- manganese germanide (Mn₃Ge) (P6₃/mmc, hexagonal): r2SCAN (remark: doubtful: it includes the strain energy of another functional's geometry) ΔH_f 0.05 eV per atom
- Ir-Ru-Ni-Al compound IrRu₂NiAl₄ (Pmm2, orthorhombic): PBE (remark: doubtful: it includes the strain energy of another functional's geometry) ΔH_f -0.74 eV per atom
- NaCl-type tungsten mononitride: r2SCAN+SOC ΔH_f 0.33 eV per atom; vs observed: WN (phase not stated): formation enthalpy = -24 kJ/mol
- Hg₃SeTe₂ (P3m1, trigonal): PBEsol ΔH_f -0.16 eV per atom